formula; symmetry; theory; remark; result; experimental value
Be1 O6 Pb1 Si2; C2/c, monoclinic; DFT-r2SCAN; -; "effective mass mn* for electrons 21° away from the c axis 0.87 mₑ; electron effective mass along an axis tilted 10 degrees from [101] 1.7 mₑ; electron effective mass along b 1.8 mₑ"; -
Cr3 Mn1 Se8 Tl3; R-3m, rhombohedral; DFT-r2SCAN; -; "nearest-neighbour Cr–Se distance 2.55 Å; nearest-neighbour Mn–Se distance 2.55 Å; nearest-neighbour Tl–Se distance 3.26 Å"; -
Ac2 Cs3 Np1 S6; C2/m, monoclinic; r2SCAN+rVV10; -; "energy above the convex hull 7 meV per atom; E_coh 4.88 eV/atom; calculated density 5.34 g cm⁻³; ΔHf (incl. SOC) -2.078 eV/atom"; -
Cu1 La2 Pd4 Si3; P-4m2, tetragonal; DFT-r2SCAN; -; "reflectance at 450 nm 48 %; reflectance at 550 nm 45 %; reflectance at 633 nm 49 %; reflectance at 650 nm 51 %"; -
Sr2Ag4Al3; Fmmm; DFT-r2SCAN; -; "ωp 4.44 eV; square root of the mean-square Fermi velocity 5.83 ×10⁵ m/s; resistivity–mean free path product (ρλ) 16.1 ×10⁻¹⁶ Ω m²; lowest Drude plasma frequency 4.30 eV; maximum Drude plasma frequency 4.61 eV; best-axis ρλ 15.5 ×10⁻¹⁶ Ω m²"; -
Ca1 Cl12 Mn5; C2/m, monoclinic; r2SCAN+U+rVV10; -; ΔEf -1.81 eV/atom; -
perovskite PrCrO3; -; DFT-HSE06; 4f moments left out; magnitude of the largest Cr magnetic moment within atomic spheres 2.41 μ_B; ordered moment = 2.46 μB (for Cr, 4.2 K)
Cs2 Li2 Np1 S4; C2/m, monoclinic; r2SCAN+rVV10; -; "effective mass of holes in the b direction 2.6 mₑ; hole effective mass at 6° from the a axis 6.7 mₑ; hole effective mass at 6° from the normal to the ab plane 26 mₑ"; -
Sc3ZrSn2C2; P3m1; DFT-r2SCAN; -; "shear elastic modulus 74.5 GPa; Young modulus 182 GPa; transverse contraction ratio 0.22; calculated density 5.57 g cm⁻³; inverse volume compressibility 109 GPa; universal anisotropy index A^U 0.05"; -
O2 Sb1 V1; C2/m, monoclinic; r2SCAN+U; -; "normalized volume derivative of the magnetic moment, (V/M)(dM/dV) -0.23; inverse volume compressibility 140 GPa"; -
Cu1 Fe1 O6 Pb2 Sr2; Pnc2, orthorhombic; r2SCAN+U; -; bulk elastic modulus 84 GPa; -
Ba1 F8 Sr2; Immm, orthorhombic; DFT-r2SCAN; -; "magnitude of the Sr quadrupole coupling constant 22.6 MHz; highest Sr NQR frequency 3.76 MHz"; -
Ag4 Ni1 Y5; P4/mmm, tetragonal; DFT-r2SCAN; -; average volume per atom 22.9 A^3/atom; -
Ga1 Mg1 O4 Ti1; P4_122, tetragonal; DFT-r2SCAN; -; avg. spin mag. moment per Ti (own + induced) 0.86 μ_B; -
Ba1 N7 Si4 Yb1; P6_3mc, hexagonal; DFT-r2SCAN; -; "5p orbital population per Ba atom (occupied states) 5.9; mean energy of the filled barium 5p states measured from the valence band edge -11.34 eV; 5d orbital population per Yb atom (occupied states) 1.4; mean energy of the filled ytterbium 5d states measured from the valence band edge -3.28 eV; 4f orbital population per Yb atom (occupied states) 13.1; mean energy of the filled ytterbium 4f states measured from the valence band edge -1.67 eV"; -
Ca2 Cu1 Ir1 N2; Pmmm, orthorhombic; DFT-r2SCAN; -; "ωp 4.32 eV; square root of the mean-square Fermi velocity 7.46 ×10⁵ m/s; resistivity–mean free path product (ρλ) 23.6 ×10⁻¹⁶ Ω m²; lowest Drude plasma frequency 0.38 eV; maximum Drude plasma frequency 7.38 eV; best-axis ρλ 8.43 ×10⁻¹⁶ Ω m²"; -
Nb1 O8 Ti3; C2/m, monoclinic; r2SCAN+U; -; magnetic moment 0.00 μB/atom; -
Ba3Al; Cmcm; DFT-r2SCAN; -; nearest-neighbour Ba–Al distance 3.55 Å; -
H1 Mn1 O10 P3 Rb1; C2/c, monoclinic; r2SCAN+U; -; "hole effective mass mh* at 6° from [001] 2.8 mₑ; effective mass of holes in the b direction 3.2 mₑ; effective hole mass along a direction tilted 6° from the normal to the b–c plane 26 mₑ"; -
Au2 Cs3 H6 K1; P-3m1, trigonal; r2SCAN+rVV10; -; "magnitude of the H quadrupole coupling constant 0.063 MHz; highest H NQR frequency 0.050 MHz"; -
C13H14N2O3; P-1, triclinic; DFT-HSE06; -; "computed smallest direct band-gap energy Eg,dir 3.11 eV; computed Eg^SOC 3.11 eV"; -
Mn2TiSnO6; R3; r2SCAN+U; -; "valence-band effective DOS at 300 K 1.8e+20 per cm³; VB1–VB2 splitting in the spin channel of the VBM 0.00 eV; energy spacing ΔE between the α- and β-spin valence-band tops 0.08 eV"; -
Pd4 Y5 Zn1; P4/mmm, tetragonal; DFT-r2SCAN; -; "CIE 1976 lightness 75; CIELAB red-green coordinate a* 3; CIE 1976 b* coordinate 17; C*ab 17"; -
Cr4 Cu2 Mg1 S8; R-3m, rhombohedral; DFT-r2SCAN; -; CBM effective mass 0.78 mₑ; -